{"compound": "monoclinic ZrO₂", "space_group": "#14", "system": "complex formed by F in an interstitial position and Al on the Zr site, charge -1, spin 1/2, about C1 symmetry, nucleus: Zr with 7 O at 2.09 to 2.29 Å and 1 F at 2.15 Å, 2.21 Å from the atom with the most spin", "method": "PBEsol on HSE06 geometries", "remark": "this charge is never the stable one; the isotropic part is numerically unsure by about 3 MHz; the isotropic part lacks core polarization", "a_iso(⁹¹Zr) [MHz]": 9.39}